Calculated properties

Within HSE06, UCo5Si3 (P4/mmm, #123) ((001) biaxial strain, ε = +1.5%) is found to have a magnetization M of 0.81 Bohr magnetons per atom.
Within PBEsol, CrRhPd6 (P4/mmm, #123) ((110) biaxial strain, ε = -1%) (remark: doubtful) is found to have a magnetization M of 0.00 Bohr magnetons per atom.
Within AM05, Ti3Mo2C2N3 (R3m, #160) (under 5 GPa) is found to have a near-Fermi-level density of states (DOS, window half-width ≈ 0.2 eV) of 0.484 states/eV per atom.
Within PBEsol, Mn2N (dimanganese nitride) (Pnnm, #58) ((001) biaxial strain, ε = -1%) is found to have a cell volume per atom of 9.2 Å3/atom.
Within PET-OMat-S (machine-learned potential), MnTiF6 (manganese(II) hexafluorotitanate) (P-1, #2) ((010) biaxial strain, ε = -2%) is found to have a cell volume per atom of 15.0 Å3/atom.
In3GaS4Te2 (Cm, #8) (under 3 GPa) was studied in r2SCAN (remark: doubtful: the average over energy may be far from the value at the Fermi level itself, and can even change the other way), where its near-Fermi-level density of states (DOS, window half-width ≈ 0.2 eV) equals 0.054 states/eV per atom.
L12 Fe3Ge (+2% uniaxial deformation along [001], cell otherwise fixed) was studied in MACE-MPA-0 (machine-learned potential), where its strain energy equals 3.052 meV/atom and its σ (uniaxial, tension positive) equals 3.897 GPa.
CH4N2Te (Pnma) was studied in rVV10, where its cell volume per atom equals 13.6 Å3/atom.
Within SOGGA, FeSeO (P21/c, #14) (under 10 GPa) is found to have a calculated band gap of 0.40 eV.
Fe4Pt3Ni (Pmmm, #47) was studied in PET-OMat-S (machine-learned potential), where its G_VRH equals 86.21 GPa, its modulus of elasticity (Hill average) equals 220.8 GPa, its VRH Poisson's ratio equals 0.281, its polycrystalline longitudinal sound velocity equals 4.574 km/s, its isotropic aggregate VS equals 2.525 km/s and its θD from elastic constants equals 353.4 K.
C7H5NO5 (P-1, #2) (+1.6% biaxial strain parallel to (100), zero out-of-plane strain) was studied in PET-OMat-S+D3(BJ) (machine-learned potential), where its strain energy equals 0.529 meV/atom and its average in-plane stress (tensile positive) equals 0.488 GPa.
CoNi2Al3 (P4/mmm, #123) (using the CoNi2Ga3 cell parameters) was studied in WC, where its calculated band gap equals 0.00 eV.
TaNbW4Mo2 (P-4m2) was studied in PET-OMat-S (machine-learned potential), where its lowest zone-centre optic mode frequency (negative when imaginary) equals 122.6 cm^-1.
HgTe (mercuric telluride) (P63/mmc, #194) (under 4 GPa) was studied in r2SCAN, where its ⟨vF⟩ equals 2.792 10⁵ m/s.
Within r²SCAN-L, NbW7 (P4/mmm, #123) (+2.4% axial strain in the [110] direction) is found to have a near-Fermi-level density of states (DOS, window half-width ≈ 0.2 eV) of 0.364 states/eV per atom.
CsNa2Sb (R-3m, #166) was studied in LDA (remark: doubtful: it includes the strain energy of another functional's geometry), where its formation energy per atom equals -0.44 eV atom⁻¹.
Within PBEsol, RaSrCaFeS6 (F-43m, #216) (FM ordering) is found to have a magnetization M of 0.29 Bohr magnetons per atom.
Within SCAN+rVV10, Sc2PdSb3 (P-4m2) (-1.5% biaxial strain in the (001) plane) is found to have a cell volume per atom of 22.0 Å3/atom.
Within r2SCAN, CaFe3O4 (Pm-3m, #221) (magnetic configuration: parallel) is found to have a magnetization M of 1.50 Bohr magnetons per atom.
Within r2SCAN, BaSr2Hg4 (Immm, #71) ((001) biaxial strain, ε = -4.5%) is found to have a near-Fermi-level density of states (DOS, window half-width ≈ 0.2 eV) of 0.681 states/eV per atom, a strain energy of 17.22 meV/atom and an average in-plane stress (tensile positive) of -1.902 GPa.
Within MEAM (force field), Cr4Fe (I4/m, #87) is found to have a G_VRH of 102.4 GPa, a modulus of elasticity (Hill average) of 260.4 GPa, a single-crystal elastic constant C11 of 322.7 GPa, a single-crystal elastic constant C12 of 123.0 GPa, a single-crystal elastic constant C13 of 123.7 GPa and a single-crystal elastic constant C33 of 327.1 GPa.
Within r2SCAN, LuCoGa5 (P4/mmm, #123) is found to have a formation energy per atom of -0.44 eV atom⁻¹.
OsTlBr6 (R-3m) (-0.75% uniaxial strain along [11-20]) was studied in PBEsol, where its magnetization M equals 0.00 Bohr magnetons per atom.
NiMoO4 (nickel molybdate) (Cmcm, #63) (magnetic configuration: parallel) was studied in PBEsol, where its cell volume per atom equals 12.3 Å3/atom.